## amorphous As33Si17Se26.5Te23.5
HSE06 results
remark: a learned potential made the glass
computed bandgap energy with band tails omitted: 1.934 eV

## Te-Se-Ge-Si glass (19.1 at.% Se, 18 at.% Ge and 16 at.% Si, balance Te)
HSE06 results
remark: a learned potential made the glass
computed bandgap energy with band tails omitted: 1.515 eV

## Te-Sb-Ga glass (12 at.% Sb and 9 at.% Ga, balance Te)
HSE06 results
remark: a learned potential made the glass
computed bandgap energy with band tails omitted: 1.141 eV

## Te-Ge glass (28 at.% Ge, balance Te)
HSE06 results
remark: a learned potential made the glass
computed bandgap energy with band tails omitted: 1.271 eV

## Te-As-Ge-Si glass (35 at.% As, 15 at.% Ge and 7 at.% Si, balance Te)
HSE06 results
remark: a learned potential made the glass
computed bandgap energy with band tails omitted: 1.410 eV

## Te-As-S glass (40 at.% As and 11.4 at.% S, balance Te)
HSE06 results
remark: a learned potential made the glass
computed bandgap energy with band tails omitted: 1.475 eV

## As-Te-Ge-Ga glass (41 at.% Te, 10 at.% Ge and 7 at.% Ga, balance As)
HSE06 results
remark: a learned potential made the glass
computed bandgap energy with band tails omitted: 1.485 eV

## amorphous As34Ge23Se23.6S19.4
HSE06 results
remark: a learned potential made the glass
computed bandgap energy with band tails omitted: 1.933 eV

## Se-As glass (49 at.% As, balance Se)
HSE06 results
remark: a learned potential made the glass
computed bandgap energy with band tails omitted: 2.057 eV

## S-Ge-Si glass (35 at.% Ge and 20 at.% Si, balance S)
HSE06 results
remark: a learned potential made the glass
computed bandgap energy with band tails omitted: 2.223 eV

## Se-Ge glass (21 at.% Ge, balance Se)
HSE06 results
remark: a learned potential made the glass
computed bandgap energy with band tails omitted: 2.394 eV

## amorphous As36Si8Se56
HSE06 results
remark: a learned potential made the glass
computed bandgap energy with band tails omitted: 2.356 eV

## As-Se-Te-Ga glass (31.9 at.% Se, 10.1 at.% Te and 9 at.% Ga, balance As)
HSE06 results
remark: a learned potential made the glass
computed bandgap energy with band tails omitted: 1.693 eV

## amorphous Ge38Te44S18
HSE06 results
remark: a learned potential made the glass
computed bandgap energy with band tails omitted: 1.422 eV

## Se-As-Te-Si glass (34 at.% As, 19.8 at.% Te and 11 at.% Si, balance Se)
HSE06 results
remark: a learned potential made the glass
computed bandgap energy with band tails omitted: 2.008 eV

## amorphous Ge34Sb11Se55
HSE06 results
remark: a learned potential made the glass
computed bandgap energy with band tails omitted: 1.861 eV

## amorphous Ge34Sb19As7Se40
r²SCAN+D3 results
remark: a learned potential made the glass
computed bandgap energy with band tails omitted: 1.253 eV

## Se-Ge-Si-Sb glass (27 at.% Ge, 14 at.% Si and 11 at.% Sb, balance Se)
HSE06 results
remark: a learned potential made the glass
computed bandgap energy with band tails omitted: 1.817 eV

## Se-Ge-Si glass (21 at.% Ge and 15 at.% Si, balance Se)
HSE06 results
remark: a learned potential made the glass
computed bandgap energy with band tails omitted: 2.405 eV

## amorphous Si18Ge9S73
r²SCAN+D3 results
remark: a learned potential made the glass
computed bandgap energy with band tails omitted: 2.796 eV

## Se-Te-Ge-Si-Ga glass (19.1 at.% Te, 19 at.% Ge, 9 at.% Si and 6 at.% Ga, balance Se)
r²SCAN+D3 results
remark: a learned potential made the glass
computed bandgap energy with band tails omitted: 1.455 eV

## amorphous Ge38Ga6S33Se23
HSE06 results
remark: a learned potential made the glass
computed bandgap energy with band tails omitted: 2.251 eV

## amorphous As29Si18S53
HSE06 results
remark: a learned potential made the glass
computed bandgap energy with band tails omitted: 2.916 eV

## amorphous Ge17Ga14As9Se31.2Te28.8
HSE06 results
remark: a learned potential made the glass
computed bandgap energy with band tails omitted: 1.680 eV